Calculations on Sc3Ti5N8 (space group R-3m) with r2SCAN yield a magnetic moment per atom of 0.00 μB per atom.
With HSE06, we obtain for InMg2BiN4 (space group Pmn21) a theoretical minimum vertical gap between the valence and conduction bands of 1.42 eV, a crystal density of 6.13 g/cc and an E_compound − E_competing phases of 302 meV atom⁻¹.
With r2SCAN, we obtain for Pt2HfCa (space group P4/mmm) a crystal density of 12.63 g/cc, an E_compound − E_competing phases of 11 meV atom⁻¹, a cohesive energy of 6.04 eV/atom and a density of states at the Fermi level of 0.52 per eV per atom.
With r2SCAN+rVV10, we obtain for La4GeTe3 (space group Cmmm) an elastic shear modulus of 32 GPa and a Young modulus of 81 GPa.
With r2SCAN, we obtain for V3CAs (space group Cmcm) an elastic shear modulus of 87 GPa and a Young modulus of 229 GPa.
With r2SCAN, we obtain for urea phase I (CH4ON2) a magnetic moment per atom of 0.00 μB per atom.
With HSEsol, we obtain for ordered In0.75Al0.25P (space group I-42m) a volume per atom of 23.7 Å3/atom.
With HSE06, we obtain for Sc3GaO6 (space group Ia-3) a magnetic moment per atom of 0.00 μB per atom.
With an index that was given by hand, we obtain for CaPdIn2 (space group Cmcm) (gap: HSE06) (remark: with an index that was given by hand) a mask-induced best-focus difference between two pitches of 15.9 nm, an absorber thickness for OD = 3 at λ = 193 nm of 74 nm, a dense-line contrast of the mask of 94.3 %, a film refractive index at 193 nm of 0.84 and a film k at 193 nm of 1.54.
With PBEsol, we obtain for ZrSc4N4 (space group I4/m) a crystal density of 4.77 g/cc, an E_compound − E_competing phases of 34 meV atom⁻¹ and a density of states at the Fermi level of 0.27 per eV per atom.
Calculations on CdCu2SiTe2S2 (space group C2) with r2SCAN yield a highest principal lattice thermal conductivity (LTC) at room temperature from an r2SCAN phonon BTE calculation of 3.89 W m-1 K-1.
Calculations on Zn3MnS4 (space group I-42m) with r2SCAN+rVV10, with HSE06's ε∞ yield a static relative permittivity of 8.0.
Calculations on LaMnSbO (space group P4/nmm) with Boltzmann equation in r2SCAN (remark: without scattering by spins) yield a lattice thermal conductivity anisotropy ratio κ_max/κ_min at room temperature (BTE, r2SCAN) of 2.12, a lattice thermal conductivity along the least conductive direction at room temperature (BTE, r2SCAN) of 3.52 W m-1 K-1 and a κl,avg (300 K, phonon BTE, r2SCAN) of 6.15 W m-1 K-1.
Calculations on the (20-1) Pt8Si2B surface (space group C2/m) with r2SCAN (remark: perhaps lowered by a distortion) yield a surface energy γ of 1.65 J/m^2.
With AMSET without the carriers' screening of phonons (r2SCAN's bands fitted to HSE06's, with spin-orbit coupling), we obtain for BeAg2GeO4 (space group I-4) an AMSET hole drift mobility at room temperature of 2 cm²/(V s), an AMSET power factor S²σ at optimal hole doping at room temperature of 4.0 μW/(cm K²), a S (AMSET, p = 10¹⁹ cm⁻³, T = 300 K) of 536 uV/K, a dimensionless figure of merit at room temperature, optimized over hole concentration, for an assumed phonon thermal conductivity of 0.12, a μh (AMSET, 300 K, second-best axis) of 3 cm²/(V s) and an intrinsic hole–polar-phonon scattering rate at room temperature of 223.9 per ps.
Calculations on Ti2AlO5 (space group Cmcm) with HSEsol yield a theoretical minimum vertical gap between the valence and conduction bands of 1.42 eV, a crystal density of 3.95 g/cc and an E_compound − E_competing phases of 31 meV atom⁻¹.
Calculations on the (111) ordered GaSb0.75P0.25 surface (space group P-43m) with r2SCAN+rVV10 (remark: may be polar) yield a surface energy γ of 0.89 J/m^2.
With r2SCAN, we obtain for WThSi2 (space group Pnma) a crystal density of 10.30 g/cc, an E_compound − E_competing phases of 2 meV atom⁻¹, a cohesive energy of 6.30 eV/atom and a density of states at the Fermi level of 0.47 per eV per atom.
With r2SCAN, we obtain for CaLaGe2 (space group Amm2) a ⟨ε2^inter⟩ (λ = 800–2500 nm) of 19.1, a volume-normalized absorption cross-section of a small spherical particle in water, averaged over λ = 700–1350 nm of 7.24 μm² per μm³ and a volume-normalized absorption cross-section of a small spherical particle in water, averaged over λ = 400–700 nm of 11.0 μm² per μm³.
With r2SCAN, we obtain for MoWNb (space group Fmm2) a formation energy per atom of -0.06 eV/atom.
With r2SCAN with spin-orbit coupling, by independent particles and with the shift to HSE06's gap, we obtain for BWO (space group Aea2) (gap: HSE06, wavelength: 589, thickness: 500) a spread in the absorption edge across light polarizations with SOC of 0.13 eV, an absorption coefficient α at λ = 589 nm (SOC included) of 0 per μm, a solar cell efficiency limit η_max at 500 nm absorber thickness including spin-orbit interaction of 0.7 %, an independent-particle electronic dielectric constant ε∞ with SOC of 5.63 and a Vd (with SOC) of 19.0.
Calculations on Mg2ZnO3 (space group Immm) with r2SCAN+rVV10 yield a volume per atom of 9.4 Å3/atom.
Calculations on Ni4Ti3P4 (space group Pm) with r2SCAN (remark: only rough, in a semimetal) yield a ratio of the two largest principal plasma energies (smaller/larger) of 0.86.
Calculations on Mo2MnB2 (space group P4/mbm) with r2SCAN yield a bulk modulus of 276 GPa.
With r2SCAN, we obtain for the (10-10) surface of Cu2HfGa (space group P63/mmc) a vacuum work function of 4.72 eV.
Calculations on BeHg2Te3 (space group Cmc21) with r2SCAN+rVV10, from the elastic constants yield a vL (polycrystal) of 3.18 km s⁻¹, a polycrystalline shear wave velocity vs of 1.64 km s⁻¹ and a Debye temperature θD calculated from elastic constants of 175 K.
Calculations on ZrGe2O6 (space group P42/mnm) with r2SCAN yield a magnetic moment per atom of 0.00 μB per atom.
With LDA, we obtain for Co3Si (space group P63/mmc) a magnetic moment per atom of 0.00 μB per atom.
Calculations on zinc(II) selenide (space group P63mc) (temperature: 300, mass of: Se, mass: 32.1) with Boltzmann equation in the hybrid HSE06, with Se's mass set to 32.1 yield an average lattice thermal conductivity at room temperature from the Boltzmann transport equation (HSE06, mass of one element changed) of 24.21 W m-1 K-1, a maximum directional κ_lat at room temperature from the phonon BTE with HSE06 force constants and an artificial mass for one element of 26.27 W m-1 K-1, a phonon thermal conductivity κph in the lowest-κ direction at room temperature, from the Boltzmann equation with the HSE06 hybrid functional and a modified mass for one element of 20.08 W m-1 K-1, a phonon thermal conductivity anisotropy (highest/lowest direction) at room temperature from the Boltzmann equation in HSE06, with mass substitution on one element of 1.31, an average isotopically pure lattice thermal conductivity at room temperature (BTE, HSE06, atomic mass of one element changed) of 26.74 W m-1 K-1 and a mean relative phonon linewidth at room temperature (BTE, HSE06, one element's mass changed) of 1.83 %.
Calculations on KBa2Bi2O7 (space group I4mm) with r2SCAN+rVV10 yield a charge-current spin polarization Pj (majority spin positive) of 0.00 %, a Fermi velocity (RMS average) of 6.25 10⁵ m/s, an ωp,min over all directions of 0.25 eV, a product of bulk resistivity and electron mean free path of 57.5 10⁻¹⁶ Ω m², a best-axis ρλ product of 38.9 10⁻¹⁶ Ω m² and an a-axis plasma frequency of 3.18 eV.
Calculations on the (10-10) surface of wurtzite MgTe (space group P63mc) with r2SCAN yield an E_vac − E_VBM of 6.08 eV.
With HSE06, we obtain for Si7C (space group P-43m) a formation energy per atom of 0.20 eV/atom.